Co3Cr4(PO4)6 [P-1, no. 2] / r²SCAN+U / elastic modulus c11: 337 GPa / elastic modulus c12: 83.1 GPa / elastic modulus c13: 77.6 GPa / elastic modulus c22: 232 GPa / elastic modulus c23: 112 GPa / elastic modulus c33: 212 GPa
Ba3Au2Al2 [Immm, no. 71] / r²SCAN / Re εr at 633 nm wavelength: -7.8 / optical dielectric constant (imaginary part, 633 nm): 14
YZr5Si5O20(PO4) [C222, no. 21] / r²SCAN / per-atom electron population of the occupied P(3p) states: 1.0 / occupied P 3p band centre relative to the VBM: -5.56 eV / per-atom electron population of the occupied O(2p) states: 5.0 / occupied O 2p band centre relative to the VBM: -2.63 eV
BaGa2Ge2O8 [P21/c, no. 14] / r²SCAN / modulus of elasticity in shear: 26.7 GPa / Young's modulus E: 70.4 GPa / lateral contraction ratio ν: 0.32 / density ρ: 4.45 g/cc / B: 62.4 GPa / universal elastic anisotropy index: 0.77